Computed values

LaPbSbO6(11-20) [P312], 8.2 Å thin film by PBEsol -> surface energy per unit area 1.10 J m-2
Mg3Y3Pd2Au [P-62m], (10-10) surface, 19.3 Å film by r²SCAN -> surface energy per unit area 1.21 J m-2
W3Mo [Fm-3m], Re(W) (next to 8 W), 1/24 substitution by r²SCAN -> ΔE_sub -0.01 eV
TiCu2Al [P4mm], neutral V(Cu) (next to 1 Al, 4 Cu and 4 Ti), 48-atom supercell, elemental reference states by SevenNet-l3i5 (machine-learned potential) -> E_f 1.12 eV
Ga5Al2Sb7 [I-4m2], Ge(Sb) (site 4 of 4), 1/14 substitution by HSE06 -> ΔE_sub 0.99 eV
HfZrGa2(110) [I41md], 6.8 Å thin film by r²SCAN -> mean density of states in a window of roughly ±0.2 eV centred on EF 0.790 states/eV per atom
MgV2Cl6 [C2/m] by rVV10 (remark: not the ground state) -> largest on-site spin moment 2.581 μ_B
YbAl3, (311)-oriented film, ~8 Å thick, outermost Al replaced by Ga by r²SCAN -> mean density of states in a window of roughly ±0.2 eV centred on EF 0.772 states/eV per atom
MnGaAl2 [I4/mmm] by SOGGA -> mean density of states in a window of roughly ±0.2 eV centred on EF 0.346 states/eV per atom, mean Fermi velocity ⟨vF⟩ 3.951 10⁵ m/s, spin polarization around the Fermi energy 57.13 %, largest on-site spin moment 2.054 μ_B
Ca2Pd2AsP [Cm] by r²SCAN -> mean density of states in a window of roughly ±0.4 eV centred on EF 0.426 states/eV per atom, enthalpy of mixing ΔH_mix from the P-6m2 end members CaPdAs and CaPdP 1.301 meV atom⁻¹
cubic Laves phase PuIr2, neutral Ir(Pu), supercell size: 24 atoms by PBEsol -> mean outward relaxation of the nearest neighbours around the defect -0.040 Å, largest host-atom relaxation distance 0.170 Å
Zr6CoAs2 [P31m], neutral Zr vacancy (13-fold site), 27-atom cell by r2SCAN+rVV10 -> mean density of states in a window of roughly ±0.4 eV centred on EF 0.845 states/eV per atom
BaLaSi2 [Cmcm] by MACE-MPA-0 (machine-learned potential) -> average volume per atom 28.7 Å3/atom
K2HOCl(010) [P21/m], 8.3 Å thin film by TM (remark: doubtful: it includes the strain energy of another functional's geometry) -> surface energy per unit area 0.33 J m-2
KNaCu2Te2 [P-3m1] by PBEsol -> c13 13.01 GPa, c33 31.64 GPa, c44 13.05 GPa, Poisson's ratio from the Hill-averaged bulk and shear moduli 0.251, vL (polycrystal) 3.587 km s⁻¹, polycrystalline transverse sound velocity 2.067 km s⁻¹
Ga2AlAs3 [R3], Sn(Al) (site 1 of 2), 1/8 substitution by N12 (remark: doubtful: it includes the strain energy of another functional's geometry) -> ΔE_sub 1.25 eV